DFT results

CoNb2O6 [C2/m] by HSE06 => calculated least direct gap 2.78 eV
Cl$_{8}$CsH$_{2}$U [No. 2] by HSE06 => calculated least direct gap 3.81 eV
Cl$_{8}$NaNpSn$_{2}$ [No. 2] by r2SCAN+rVV10 => calculated least direct gap 1.84 eV, calculated band gap with spin-orbit coupling 1.72 eV
BaCaSn [No. 62] by GW (G₀W₀@r2SCAN) => calculated least direct gap 0.81 eV, quasiparticle weight at valence top 0.71, quasiparticle weight at conduction bottom 0.72, calculated band gap with spin-orbit coupling 0.71 eV, calculated least direct gap with spin-orbit coupling 0.77 eV
C9H6DyN3O7 [P-1] by HSE06 (remark: 4f levels left out) => calculated least direct gap 3.26 eV
InKS$_{4}$Si [No. 63] by HSE06 => calculated least direct gap 2.82 eV, calculated band gap with spin-orbit coupling 2.74 eV
Br$_{6}$Li$_{2}$Pu [No. 163] by HSE06 => calculated least direct gap 2.26 eV
ErCu(TeO3)2Br [P21/c] by HSE06 (remark: 4f levels left out) => calculated least direct gap 3.48 eV
Cd$_{2}$HfO$_{6}$Pb [No. 146] by HSE06 => calculated least direct gap 2.78 eV, calculated band gap with spin-orbit coupling 2.79 eV, calculated least direct gap with spin-orbit coupling 2.79 eV
S$_{11}$Ta$_{2}$Tl$_{4}$ [No. 2] by HSE06 => calculated least direct gap 2.19 eV, calculated band gap with spin-orbit coupling 2.09 eV, calculated least direct gap with spin-orbit coupling 2.14 eV
C$_{6}$HCl$_{6}$N [No. 57] by HSE06 => calculated least direct gap 4.32 eV, calculated band gap with spin-orbit coupling 4.32 eV
O$_{5}$PbSiZr [No. 15] by HSE06 => calculated least direct gap 4.86 eV, calculated band gap with spin-orbit coupling 4.32 eV, calculated least direct gap with spin-orbit coupling 4.49 eV